Formula; Symmetry; Theory; Result
Pt7Sb; Fm-3m, No. 225; r²SCAN; "average QTAIM atomic volume of Pt 16.1 Å³; average QTAIM atomic volume of Sb 14.4 Å³"
Pt4IrRh3; C2/m, No. 12; r²SCAN; "average QTAIM atomic volume of Rh 13.6 Å³; average QTAIM atomic volume of Ir 15.0 Å³; average QTAIM atomic volume of Pt 15.2 Å³"
CuSc4C2S; P-6m2, No. 187; r²SCAN; "average QTAIM atomic volume of Sc 10.2 Å³; average QTAIM atomic volume of Cu 24.1 Å³; average QTAIM atomic volume of C 18.2 Å³; average QTAIM atomic volume of S 23.2 Å³"
Al2La2Ca; Cmmm, No. 65; r²SCAN; "average QTAIM atomic volume of Ca 31.0 Å³; average QTAIM atomic volume of La 32.8 Å³; average QTAIM atomic volume of Al 32.9 Å³"
KSiBO4; P31c, No. 159; r²SCAN; "average QTAIM atomic volume of K 17.4 Å³; average QTAIM atomic volume of Si 2.7 Å³; average QTAIM atomic volume of B 1.1 Å³; average QTAIM atomic volume of O 14.9 Å³"
BaYZn2Ge2; P63/mmc; r²SCAN; "average QTAIM atomic volume of Ba 29.1 Å³; average QTAIM atomic volume of Y 16.5 Å³; average QTAIM atomic volume of Zn 19.8 Å³; average QTAIM atomic volume of Ge 28.2 Å³"
TiFeBa2O6; Fm-3m, No. 225; r2SCAN+U; "average QTAIM atomic volume of Ba 20.2 Å³; average QTAIM atomic volume of Fe 7.1 Å³; average QTAIM atomic volume of Ti 7.0 Å³; average QTAIM atomic volume of O 12.1 Å³"
Ca4AsTe2Br; P2/m, No. 10; r2SCAN+rVV10; "average QTAIM atomic volume of Ca 14.7 Å³; average QTAIM atomic volume of As 43.8 Å³; average QTAIM atomic volume of Te 48.0 Å³; average QTAIM atomic volume of Br 38.3 Å³"
CoMnNbHf; F-43m, No. 216; r²SCAN; "average QTAIM atomic volume of Hf 13.4 Å³; average QTAIM atomic volume of Nb 15.2 Å³; average QTAIM atomic volume of Mn 15.9 Å³; average QTAIM atomic volume of Co 15.4 Å³"
MoVGaO6; P42nm, No. 102; r2SCAN+U; "average QTAIM atomic volume of Ga 7.0 Å³; average QTAIM atomic volume of V 6.9 Å³; average QTAIM atomic volume of Mo 9.3 Å³; average QTAIM atomic volume of O 11.6 Å³"
Y8CP3S4; R-3m, No. 166; r²SCAN; "average QTAIM atomic volume of Y 14.9 Å³; average QTAIM atomic volume of C 22.7 Å³; average QTAIM atomic volume of P 29.2 Å³; average QTAIM atomic volume of S 28.0 Å³"
Au8Cu2Mg; C2/m, No. 12; r²SCAN; "average QTAIM atomic volume of Mg 5.5 Å³; average QTAIM atomic volume of Cu 11.3 Å³; average QTAIM atomic volume of Au 19.1 Å³"
Fe2LaSiC; Cmcm, No. 63; r²SCAN; "average QTAIM atomic volume of La 18.9 Å³; average QTAIM atomic volume of Fe 12.8 Å³; average QTAIM atomic volume of Si 17.8 Å³; average QTAIM atomic volume of C 13.2 Å³"
NiCrGe; P-62m, No. 189; r²SCAN; "average QTAIM atomic volume of Cr 11.3 Å³; average QTAIM atomic volume of Ni 12.6 Å³; average QTAIM atomic volume of Ge 16.1 Å³"
PuTlRb2Cl6; P21/c, No. 14; r2SCAN+U; "average QTAIM atomic volume of Rb 29.7 Å³; average QTAIM atomic volume of Tl 32.7 Å³; average QTAIM atomic volume of Pu 20.4 Å³; average QTAIM atomic volume of Cl 37.0 Å³"
Ga2MgBaSi; Imm2, No. 44; r²SCAN; "average QTAIM atomic volume of Ba 26.6 Å³; average QTAIM atomic volume of Mg 7.5 Å³; average QTAIM atomic volume of Ga 25.3 Å³; average QTAIM atomic volume of Si 30.3 Å³"